[HISS] an N vacancy near the interface of Si3N4 on Si(001), 0.5 Å into the Si from interface 2, total charge +1, reaction: among the atoms of the N vacancy + H2, a step that breaks Si-Si and H-H and forms Si-H, Si-H and Si-H (remark: one path at one site in one model; not checked against measurements): reaction energy (final less initial state) = -1.17 eV